Calculations on Y5CSe4 (I4/m) with DFT (LDA) yield an enthalpy of formation of -1.7 eV atom⁻¹. Calculations on ZnBa2O3 (P-3m1) with rMS-RPBEl yield an enthalpy of formation of -1.8 eV atom⁻¹. Calculations on Au3AsS4 (Pmn21) with DFT-r2SCAN yield an enthalpy of formation of 0.0 eV atom⁻¹. Calculations on Al6Ni2Co3Rh (I4/mmm) with DFT-HSE06 (remark: doubtful) yield an enthalpy of formation of -0.8 eV atom⁻¹. Calculations on BiInTe (Pnma) with PET-OMat-S (machine-learned potential) (remark: doubtful: it relaxed to a cell whose proportions differ from the given one's by over 8%) yield an enthalpy of formation of -0.2 eV atom⁻¹. Calculations on ordered YAs0.5P0.5 (P4/mmm) with DFT-PBEsol yield an enthalpy of formation of -1.6 eV atom⁻¹. With SevenNet-l3i5 (machine-learned potential), we obtain for Pb2HgSr4 (R-3m) an enthalpy of formation of -0.6 eV atom⁻¹. With DFT-HSE06, we obtain for Mg2Cd5Se7 (R3m) (remark: doubtful: it includes the strain energy of another functional's geometry) an enthalpy of formation of -0.9 eV atom⁻¹. With r2SCAN+rVV10, we obtain for Pt3Ge (Imma) (remark: doubtful: it includes the strain energy of another functional's geometry) an enthalpy of formation of -0.3 eV atom⁻¹. Calculations on Hg2Be2SeTe3 (P3m1) with DFT-r2SCAN yield an enthalpy of formation of -0.3 eV atom⁻¹. Calculations on VTiCdO4 (Cm) with DFT-PBEsol (remark: doubtful) yield an enthalpy of formation of -2.1 eV atom⁻¹. Calculations on V2B (I4/mcm) with DFT-r2SCAN yield an enthalpy of formation of -0.6 eV atom⁻¹.